Computed values

We ran DFT-PBEsol on LaCu2BiO2Te2 [P4mm, #99] and found that its lowest optical phonon at the zone centre (negative if imaginary) is 37.56 cm⁻¹.
When WPd3 [I4/mmm, #139] (at a pressure of 2.5 GPa) is calculated with DFT-HSE06, the lowest optical phonon at the zone centre (negative if imaginary) is 122.7 cm⁻¹.
We ran MACE-MPA-0 (machine-learned potential) on Li2YAlSe2S2 [C2] and found that its lowest optical phonon at the zone centre (negative if imaginary) is 68.12 cm⁻¹.
We ran rVV10 on PtSnSeS2 [C2/m] (-1.5% biaxial strain in the (010) plane) and found that its lowest optical phonon at the zone centre (negative if imaginary) is 26.72 cm⁻¹.